Simulation summary

We ran WC on a (100) film of Co2Pd2Ni5 (about 10 Å thick (on the ordered crystal's own axes)) and found that its workfunction is 4.10 eV.
When a (10-10)-oriented Ca3AuSn3Ge2 surface (P-62m) (thickness t = 6.5 Å) is calculated with r2SCAN (remark: doubtful), the workfunction is 3.16 eV.
We ran r2SCAN on a (10-10)-oriented Ti2AlN surface (P6_3/mmc) (thickness t = 7.7 Å) and found that its workfunction is 4.01 eV.
We ran r2SCAN on a thin film exposing the (11-20) face of SrLaZn2Si2 (approximately 8 Å thick, indexed in the unit cell of the ordered structure) and found that its workfunction is 3.31 eV.
We ran PBEsol on a (100)-oriented LaIr2SnSb surface (P4/nmm) (thickness t = 4.4 Å) and found that its workfunction is 3.78 eV.
We ran rMS-RPBEl on a (001)-oriented SrLaCo surface (Cmcm) (thickness t = 9.8 Å) and found that its workfunction is 2.06 eV.
When a (001)-oriented MoNiB2 surface (Pnma) (thickness t = 13.4 Å) is calculated with PBEsol, the workfunction is 4.66 eV.
We ran r2SCAN on a thin film exposing the (0001) face of MnPt2Ni9 (~12 Å slab cut parallel to {111} of the cubic parent structure, with Co occupying the outermost Ni sites) and found that its workfunction is 5.12 eV.
We ran PBEsol on a (100)-oriented YFe2Ge2 surface (I4/mmm) (thickness t = 7.9 Å) and found that its workfunction is 4.28 eV.
We ran WC on a (110)-oriented Sc2HfGa surface (P4/mmm) (thickness t = 4.5 Å) and found that its workfunction is 3.61 eV.
We ran HSE06 on a (010)-oriented Ag3SeF2 surface (Immm) (thickness t = 5.2 Å) (remark: doubtful) and found that its workfunction is 5.59 eV.
We ran HSE03 on a thin film exposing the (100) face of Nb4SiBi2 (approximately 10 Å thick, indexed in the unit cell of the ordered structure) and found that its workfunction is 4.29 eV.
We ran HISS on the (11-20) surface of Mo3Ru5 (P-6m2) (4.1 Å film) and found that its workfunction is 3.93 eV.
We ran PBEsol on the (010) surface of IrPdSi2 (Pmc21) (18.2 Å film) (remark: doubtful) and found that its workfunction is 4.39 eV.
When a (110)-oriented MnRhCoSi surface (F-43m) (thickness t = 8.1 Å) is calculated with HSE06 (remark: doubtful), the workfunction is 4.65 eV.
When a (001)-oriented Ca2Pd6Ga surface (C2/m) (thickness t = 17.6 Å) is calculated with MS-PBEl, the workfunction is 4.67 eV.
We ran PBEsol on a (111)-oriented pyrite-type platinic oxide surface (thickness t = 8.5 Å) and found that its workfunction is 6.70 eV.
We ran optPBE-vdW on a thin film exposing the (100) face of BaMgIn3 (thickness ≈ 7 Å, Tl substituted for the outermost In) and found that its workfunction is 3.85 eV.
When a (101)-oriented Y3AgZn2 surface (P4/mmm) (thickness t = 6.7 Å) is calculated with r2SCAN, the workfunction is 3.39 eV.
We ran PBEsol on a (001)-oriented MgSc3In surface (Cmcm) (thickness t = 7.0 Å) and found that its workfunction is 3.58 eV.
We ran PBEsol on a (10-10)-oriented CoGa2Al6 surface (P-62m) (thickness t = 5.9 Å) and found that its workfunction is 4.43 eV.
When the (110) surface of TaNbSn (I4mm) (12.4 Å film) is calculated with PBEsol, the workfunction is 4.51 eV.
We ran HSE06 on a (010)-oriented Ti2Pt3 surface (Cmcm) (thickness t = 7.1 Å) and found that its workfunction is 4.52 eV.
When a (110)-oriented CrPd3Au surface (C2/c) (thickness t = 8.6 Å) is calculated with r2SCAN (remark: not the ground state), the workfunction is 4.83 eV.
When a (110)-oriented Pt3Ni surface (Pmmm) (thickness t = 4.4 Å) is calculated with r2SCAN+rVV10, the workfunction is 5.54 eV.
We ran r2SCAN+SOC on a (110)-oriented Ta3Nb4 surface (I4/mmm) (thickness t = 7.0 Å) and found that its workfunction is 4.74 eV.
When a (101)-oriented AgAl6 surface (I4/mmm) (thickness t = 8.6 Å) is calculated with LDA, the workfunction is 3.87 eV.
When a (100)-oriented V5Sn surface (Cmmm) (thickness t = 8.7 Å) is calculated with LDA, the workfunction is 5.14 eV.
When the (100) surface of Au3Ag2In (Pmmn) (9.6 Å film) is calculated with HSE06, the workfunction is 4.74 eV.
We ran r2SCAN on a (110)-oriented FeRhAl2 surface (P4/mmm) (thickness t = 4.1 Å) and found that its workfunction is 4.61 eV.
We ran PBEsol on a (10-10)-oriented LuIrSn surface (P-62m) (thickness t = 6.4 Å) and found that its workfunction is 3.74 eV.
We ran PBEsol on a (001)-oriented CaAgF4 surface (I4_1/a) (thickness t = 10.1 Å) and found that its workfunction is 6.29 eV.